## GeSi2N4 in P21/m, +1% uniaxial strain along [010]
GGA-PBEsol results
calculated bandgap energy: 3.55 eV

## zinc-blende GaP in F-43m, No. 216
GW (G0W0 from PBE) results
calculated bandgap energy: 2.30 eV
measured: band gap = 2.24 eV (300 K)

## rhombohedral perovskite GaLaO3, ε_biax = -1.2% in the (0001) plane
GGA-PBE results
calculated bandgap energy: 3.55 eV
measured: unstrained GaLaO3 (orthorhombic perovskite, Pnma): band gap = 4.4 eV

## V2OTeI2 in P4mm, No. 99
rev-vdW-DF2 results
calculated bandgap energy: 0.00 eV